{"formula": "Q³ α-cristobalite SiO2(101) surface (4.9 SiOH nm⁻²)", "case": "band of the Si-O stretch of OH bonded to Si (the higher in wavenumber of 2 such; one mode per cell) at the reacting site after the step O-Hf(C5H5)2Cl* + H2O → O-Hf(C5H5)2(OH)* + HCl (earlier: HfCp2Cl2 binds at O-H and loses Cl as HCl), lateral cell size 1.6 nm²", "xc": "rev-vdW-DF2", "remark": "such values missed their lab check in r2SCAN+rVV10; the product may have lower forms", "band position (harmonic approximation) [cm^-1]": 958}